DFT results

crystal, symmetry, case, method, remark, (+2/+1) charge transition level above the VBM [eV], (+2/+1) charge transition level below the CBM [eV], (+1/0) charge transition level above the VBM [eV], (+1/0) charge transition level below the CBM [eV]
MgSiAsP, I212121, Mg vacancy, hybrid DFT (HSE06), further charges may be stable, 0.17, 1.72, 0.32, 1.57